Calculated properties

Ge3Si13 in No. 6, +1.5% equibiaxial strain in (001), other strain components zero by Tersoff (force field) => energy relative to the unstrained cell 6.506 meV/atom, mean in-plane stress, positive in tension 3.285 GPa
rutile SnO2 in P42/mnm, +3% uniaxial strain along [001] by PBEsol => energy relative to the unstrained cell 9.468 meV/atom, uniaxial stress, positive in tension 8.206 GPa
HfVSe4 in Cmmm, +1% uniaxial strain along [100] by PET-OMat-S (machine-learned potential) => energy relative to the unstrained cell 0.839 meV/atom, uniaxial stress, positive in tension 1.123 GPa
WMoSe4, 2D sheet, uniaxial ε = +0.75% along the shortest lattice translation by SevenNet-l3i5 (machine-learned potential) => energy relative to the unstrained cell 0.378 meV/atom, uniaxial stress, positive in tension 0.501 N/m
InAlO3 in No. 155, uniaxial [1-100] strain of +2.25% by PBEsol => energy relative to the unstrained cell 3.957 meV/atom, uniaxial stress, positive in tension 5.458 GPa
TiSn2S6 in No. 164, biaxially strained by +2.4% in the (0001) plane by PET-OMat-S+D3(BJ) (machine-learned potential) => energy relative to the unstrained cell 11.32 meV/atom, mean in-plane stress, positive in tension 3.436 GPa
GeSi2O6 in C222, +2% uniaxial strain along [100], other dimensions held by rigid-ion Morse (force field) => energy relative to the unstrained cell 3.437 meV/atom, uniaxial stress, positive in tension 3.673 GPa
YSc2InN4 in P2/m, +0.75% biaxial strain in the (001) plane by LAK => energy relative to the unstrained cell 1.761 meV/atom, mean in-plane stress, positive in tension 3.200 GPa
Pb4HfZrSn2O12 in No. 38, biaxially strained by +1% in the (100) plane by r2SCAN (remark: doubtful: it includes the strain energy of another functional's geometry) => energy relative to the unstrained cell 1.388 meV/atom
Nb2CuAl in No. 47, biaxially strained by +0.5% in the (001) plane by PET-OMat-S (machine-learned potential) => energy relative to the unstrained cell 0.678 meV/atom, mean in-plane stress, positive in tension 1.163 GPa
In2PAs in No. 115, +2% equibiaxial strain in (100), other strain components zero by LDA => energy relative to the unstrained cell 9.136 meV/atom, mean in-plane stress, positive in tension 2.758 GPa
TiSi2C3 in I-4m2, +2% biaxial strain in the (001) plane by r2SCAN => energy relative to the unstrained cell 9.712 meV/atom, mean in-plane stress, positive in tension 6.727 GPa